Within r²SCAN+rVV10, C14H9Cl2N3O3S (P-1) is found to have an average C Bader charge of 0.22 e, an average H Bader charge of 0.19 e, an average O Bader charge of -0.74 e, an average N Bader charge of -0.76 e, an average S Bader charge of 0.09 e and an average Cl Bader charge of -0.22 e. PmPo (Fm-3m, No. 225) was studied in r²SCAN+rVV10, where its average Pm Bader charge equals 1.43 e and its average Po Bader charge equals -1.43 e. Within DFT-r2SCAN, In2AuPd6 (C2/m, No. 12) is found to have an average Pd Bader charge of -0.23 e, an average Au Bader charge of -0.31 e and an average In Bader charge of 0.83 e. Within DFT-r2SCAN, Ca5AuGa4 (P4/mmm) is found to have an average Ca Bader charge of 1.32 e, an average Au Bader charge of -1.47 e and an average Ga Bader charge of -1.28 e. GaRh2Ce2 (C2/c, No. 15) was studied in DFT-r2SCAN, where its average Ce Bader charge equals 1.31 e, its average Rh Bader charge equals -1.16 e and its average Ga Bader charge equals -0.29 e. MnSrBaTe3 (Pnma, No. 62) was studied in r²SCAN+rVV10, where its average Ba Bader charge equals 1.41 e, its average Sr Bader charge equals 1.50 e, its average Mn Bader charge equals 0.90 e and its average Te Bader charge equals -1.27 e. Within DFT-r2SCAN, MoYN3 (Ama2, No. 40) is found to have an average Y Bader charge of 2.16 e, an average Mo Bader charge of 2.28 e and an average N Bader charge of -1.48 e. Within DFT-r2SCAN, Sn2Au3 (Fdd2, No. 43) is found to have an average Au Bader charge of -0.50 e and an average Sn Bader charge of 0.75 e. CaY12Ni6 (Im-3) was studied in DFT-r2SCAN, where its average Ca Bader charge equals 0.93 e, its average Y Bader charge equals 0.90 e and its average Ni Bader charge equals -1.95 e. UNaCs2OF5 (I4mm, No. 107) was studied in r²SCAN+U, where its average Cs Bader charge equals 0.90 e, its average Na Bader charge equals 0.91 e, its average U Bader charge equals 2.63 e, its average O Bader charge equals -1.24 e and its average F Bader charge equals -0.82 e. Within DFT-r2SCAN, W2V11 (R-3m, No. 166) is found to have an average V Bader charge of 0.14 e and an average W Bader charge of -0.76 e. SrPt4B4 (I4/m) was studied in DFT-r2SCAN, where its average Sr Bader charge equals 1.46 e, its average Pt Bader charge equals -0.80 e and its average B Bader charge equals 0.43 e. Within r²SCAN+U, trirutile-type nickel antimonate is found to have an average Ni Bader charge of 1.40 e, an average Sb Bader charge of 3.11 e and an average O Bader charge of -1.27 e. Ti3Hf4 (P63/m, No. 176) was studied in DFT-r2SCAN, where its average Hf Bader charge equals -0.28 e and its average Ti Bader charge equals 0.38 e. Within DFT-r2SCAN, PtPdB (Fdd2, No. 43) is found to have an average Pd Bader charge of 0.02 e, an average Pt Bader charge of -0.34 e and an average B Bader charge of 0.32 e. Within DFT-r2SCAN, Al6Sr5 (P-6m2, No. 187) is found to have an average Sr Bader charge of 1.22 e and an average Al Bader charge of -1.02 e.